DFT results

* an adatom of O on free-standing monolayer MoS2 (2H) under 4% biaxial tension: rev-vdW-DF2 (remark: not checked against measurements) binding energy of the free neutral atom to the sheet (positive if bound) 3.74 eV
* Ni adatom on freestanding monolayer 1T-SnS2: HSE06 (remark: not checked against measurements) binding energy of the free neutral atom to the sheet (positive if bound) 3.04 eV
* Ru adsorbed on free-standing single-layer 2H-MoSe2: HSE06 (remark: the same atoms are lower as another defect; not checked against measurements) binding energy of the free neutral atom to the sheet (positive if bound) 1.60 eV
* interstitial boron within the layer of free-standing single-layer 2H-WS2: HSE06 (remark: the same atoms are lower as another defect; not checked against measurements) binding energy of the free neutral atom to the sheet (positive if bound) 1.93 eV
* interstitial W inside the layer in free-standing monolayer 2H-WSe2: rev-vdW-DF2 (remark: the same atoms are lower as another defect; not checked against measurements) binding energy of the free neutral atom to the sheet (positive if bound) 3.14 eV
* Pd adatom on freestanding monolayer 1T-PtSe2: HSE06 (remark: not checked against measurements) binding energy of the free neutral atom to the sheet (positive if bound) 1.74 eV
* extra Ni atom on the surface of free-standing pentagonal monolayer PdSe2: r2SCAN+rVV10 (remark: depends on the cell's size; not checked against measurements) binding energy of the free neutral atom to the sheet (positive if bound) 3.67 eV
* In adsorbed on free-standing single-layer 2H-MoTe2: r2SCAN+rVV10 (remark: not checked against measurements) binding energy of the free neutral atom to the sheet (positive if bound) 1.34 eV
* F adatom on free-standing monolayer phosphorene: rev-vdW-DF2 (remark: not checked against measurements) binding energy of the free neutral atom to the sheet (positive if bound) 3.27 eV
* an adatom of Cu on free-standing monolayer h-BN: HSE06 (remark: not checked against measurements) binding energy of the free neutral atom to the sheet (positive if bound) 0.04 eV
* an adatom of Ti on free-standing monolayer GaS: HSE06 (remark: not checked against measurements) binding energy of the free neutral atom to the sheet (positive if bound) 2.00 eV
* single Au atom adsorbed on the Se side of free-standing 2H Janus MoSSe monolayer: r2SCAN+rVV10 (remark: not checked against measurements) binding energy of the free neutral atom to the sheet (positive if bound) 1.00 eV
* O adsorbed on free-standing single-layer TiS3: r2SCAN+rVV10 (remark: the same atoms are lower as another defect; not checked against measurements) binding energy of the free neutral atom to the sheet (positive if bound) 3.24 eV
* single-atom Ge adsorbate on free-standing puckered GeSe monolayer: rev-vdW-DF2 (remark: the same atoms are lower as another defect; not checked against measurements) binding energy of the free neutral atom to the sheet (positive if bound) 2.22 eV
* extra Au atom on the surface of free-standing pentagonal monolayer PdS2: rev-vdW-DF2 (remark: not checked against measurements) binding energy of the free neutral atom to the sheet (positive if bound) 1.24 eV
* Zr adatom on freestanding monolayer 1T-ZrS2: HSE06 (remark: not checked against measurements) binding energy of the free neutral atom to the sheet (positive if bound) 5.30 eV
* freestanding buckled arsenene monolayer with one adsorbed H atom: rev-vdW-DF2 (remark: not checked against measurements) binding energy of the free neutral atom to the sheet (positive if bound) 1.35 eV
* adatom of H on the S face on free-standing monolayer WSSe (Janus 2H): r2SCAN+rVV10 (remark: the same atoms are lower as another defect; not checked against measurements) binding energy of the free neutral atom to the sheet (positive if bound) 0.51 eV
* oxygen adatom defect on an unsupported β-phase antimonene monolayer: HSE06 (remark: depends on the cell's size; not checked against measurements) binding energy of the free neutral atom to the sheet (positive if bound) 3.91 eV